Q: What does HSE06@PBE give for ordered Ge0.25Si0.75 [#146]?
A: The computed smallest valence-to-conduction band gap at the same k-point is 1.358 eV.